When LaSi2 (I41/amd) is measured, the formation enthalpy is -0.633 eV/atom (298 K).
Task: estimate the DFT-HSE06 result for alpha-ThSi2-type lanthanum disilicide (remark: doubtful: it includes the strain energy of another functional's geometry).
Answer: energy of formation -0.70 eV/atom

Q: What does LAK give for Hf4AuAsO2 (P-6m2) (remark: doubtful: it includes the strain energy of another functional's geometry)?
A: The energy of formation is -1.40 eV/atom.

Task: estimate the HSE06+D3(BJ) result for C4H8N10O8 (P-1).
Answer: energy of formation -0.10 eV/atom

Q: What does PET-MAD-S 1.6 (machine-learned potential) give for ScTiHfN (P-3m1)?
A: The energy of formation is -1.04 eV/atom.

Q: What does DFT-HSE06 give for ScHf3C2Te2 (P-3m1) (17% unlike-species pairs, P-3m1 ordering) (remark: doubtful: it includes the strain energy of another functional's geometry)?
A: The energy of formation is -1.01 eV/atom.

Task: estimate the SevenNet-0 (machine-learned potential) result for Mn3Fe2Co2 (R3m).
Answer: energy of formation -0.01 eV/atom

Q: What does DFT-r2SCAN give for Pd2GaS3 (Cm)?
A: The energy of formation is -0.51 eV/atom.

Task: estimate the DFT-r2SCAN result for Cr3Te2Se2 (C2/m).
Answer: energy of formation -0.59 eV/atom

Q: What does DFT-HSE06 give for CGe14Si (P3m1) (remark: doubtful: it includes the strain energy of another functional's geometry)?
A: The energy of formation is 0.21 eV/atom.

Task: estimate the DFT-PBEsol result for ZnHgAs2P2 (C2) (83% unlike-species pairs, C2 ordering).
Answer: energy of formation 0.01 eV/atom

Task: estimate the DFT (LDA) result for Sc2Ti2MoAl3 (I-4m2) (remark: doubtful: it includes the strain energy of another functional's geometry).
Answer: energy of formation -0.35 eV/atom

Task: estimate the MS-PBEl result for Zr2HfS2Se4 (P3m1) (remark: doubtful: it includes the strain energy of another functional's geometry).
Answer: energy of formation -1.42 eV/atom

Q: What does WC give for K4AuI2Cl (P-1) (remark: doubtful: it includes the strain energy of another functional's geometry)?
A: The energy of formation is -1.38 eV/atom.

Q: What does BEEF-vdW give for InSbS2 (P2/m) (remark: doubtful: it includes the strain energy of another functional's geometry)?
A: The energy of formation is -0.34 eV/atom.

Task: estimate the DFT-PBEsol result for Nb2RuIrO8 (Imm2).
Answer: energy of formation -1.94 eV/atom

Task: estimate the PET-OMAD-S (machine-learned potential) result for PbMgSnS3 (P3m1).
Answer: energy of formation -0.80 eV/atom

Q: What does DFT-HSE06 give for TiWPtCu (Pm) (remark: doubtful: it includes the strain energy of another functional's geometry)?
A: The energy of formation is -0.25 eV/atom.

Experimentally, InSb (zincblende, F-43m) has a formation enthalpy of -30.5 kJ/mol (300 K).
Q: What does r²SCAN+rVV10 give for indium(III) antimonide (P42/mnm)?
A: The energy of formation is -0.12 eV/atom.

Task: estimate the LAK result for Mn3Pt (Pm-3n).
Answer: energy of formation -0.31 eV/atom

Task: estimate the DFT-r2SCAN result for MoW6 (C2/m).
Answer: energy of formation 0.00 eV/atom

Q: What does DFT (LDA) give for KClF6 (R-3m)?
A: The energy of formation is -1.53 eV/atom.

Task: estimate the r²SCAN+SOC result for CsRbCd2SbAs (Amm2) (remark: doubtful: it includes the strain energy of another functional's geometry).
Answer: energy of formation -0.53 eV/atom

Task: estimate the r²SCAN+rVV10 result for Ti5Mo3 (P4/mmm) (remark: doubtful: it includes the strain energy of another functional's geometry).
Answer: energy of formation -0.03 eV/atom

Task: estimate the DFT-HSE06 result for Hf5Fe4Au (P4/mmm) (remark: doubtful: it includes the strain energy of another functional's geometry).
Answer: energy of formation 0.03 eV/atom

Q: What does DFT-HSE06 give for Ag7Al (Fm-3m)?
A: The energy of formation is -0.03 eV/atom.

Q: What does rSCAN give for Au2CuIn (I4/mmm)?
A: The energy of formation is -0.11 eV/atom.

Task: estimate the DFT-r2SCAN result for Hf3AgCu2Zn3 (P-62m).
Answer: energy of formation -0.20 eV/atom

Q: What does MACE-MPA-0 (machine-learned potential) give for Nb3WMo4 (P4/mmm)?
A: The energy of formation is -0.11 eV/atom.

Task: estimate the DFT-r2SCAN result for ZrCo2Sb (P63/mmc).
Answer: energy of formation -0.32 eV/atom

Task: estimate the BEEF-vdW result for Cu2ZnGeSe4 (Pmn21) (remark: doubtful: it includes the strain energy of another functional's geometry).
Answer: energy of formation -0.34 eV/atom

Task: estimate the N12 result for Ni5CuGa4 (P4/mmm).
Answer: energy of formation -0.46 eV/atom

Task: estimate the DFT-PBEsol result for Co3PtGe4 (C2/m).
Answer: energy of formation -0.30 eV/atom